Calculated properties

With r2SCAN+rVV10, we obtain for RbK3Cu2P2 [Pm] a magnitude of the Cu quadrupole coupling constant of 54.5 MHz and a highest pure quadrupole resonance frequency of copper of 27.3 MHz. Calculations on Sr2Mn3Sb2O2 [I4/mmm] with DFT-r2SCAN yield a magnitude of the Sb quadrupole coupling constant of 17.6 MHz, a highest pure quadrupole resonance frequency of antimony of 5.02 MHz, an EFG tensor eigenvalue Vzz for O of 4.30 ×10²¹ V/m², an O-site field-gradient asymmetry parameter of 0.49, a magnitude of the O quadrupole coupling constant of 2.66 MHz and a highest pure quadrupole resonance frequency of oxygen of 0.765 MHz. With r2SCAN+U, we obtain for La2MnFeO6 [C2/m] a magnitude of the Mn quadrupole coupling constant of 26.0 MHz, a highest pure quadrupole resonance frequency of manganese of 7.60 MHz, an EFG tensor eigenvalue Vzz for Fe of -5.12 ×10²¹ V/m² and a Fe-site field-gradient asymmetry parameter of 0.34. With r2SCAN+rVV10, we obtain for BaSn4Sb2 [R-3m] a magnitude of the Sb quadrupole coupling constant of 8.09 MHz and a highest pure quadrupole resonance frequency of antimony of 2.43 MHz.